First-principles data

Within DFT-r2SCAN, Ca5Si2N6 (space group Cm) is found to have a net magnetic moment μ of 0.00 μB/atom.
BaSc2O4 (space group Cmcm, orthorhombic) was studied in DFT-PBE, where its net magnetic moment μ equals 0.00 μB/atom.
NaLi3(SO4)2 (space group P2) was studied in DFT-HSE06, where its net magnetic moment μ equals 0.00 μB/atom.
Within DFT-r2SCAN, orthorhombic CaPbO3 is found to have a net magnetic moment μ of 0.00 μB/atom.
Gd3CuSi3 (space group Imm2, orthorhombic) was studied in DFT-r2SCAN, where its net magnetic moment μ equals 3.27 μB/atom.
Within DFT-r2SCAN, La2Pt2Al (space group P4/mbm, tetragonal) is found to have a net magnetic moment μ of 0.00 μB/atom.
Within r2SCAN+U, CrVO4-type InPO4 is found to have a net magnetic moment μ of 0.00 μB/atom.
zinc-blende CuCl was studied in r2SCAN+rVV10, where its net magnetic moment μ equals 0.00 μB/atom.
Within PBE0, YbBrF (space group P4/nmm, tetragonal) is found to have a net magnetic moment μ of 0.00 μB/atom.
K2MgF4 (space group I4/mmm, tetragonal) was studied in DFT-HSE06, where its net magnetic moment μ equals 0.00 μB/atom.
Within DFT-r2SCAN, WMoTe4 (space group Pmn21) is found to have a net magnetic moment μ of 0.00 μB/atom.
IrSeI (space group Pmmn, orthorhombic) was studied in r2SCAN+rVV10, where its net magnetic moment μ equals 0.00 μB/atom.
Within DFT-PBEsol, CsPbSb (space group Imm2, orthorhombic) is found to have a net magnetic moment μ of 0.00 μB/atom.
Pd12Te5 (space group I4/m, tetragonal) was studied in DFT-r2SCAN, where its net magnetic moment μ equals 0.00 μB/atom.
Cs3NaTe (space group Pm-3m, cubic) was studied in DFT-PBE, where its net magnetic moment μ equals 0.00 μB/atom.
PbThF6 (space group I41/amd) was studied in r2SCAN+rVV10, where its net magnetic moment μ equals 0.00 μB/atom.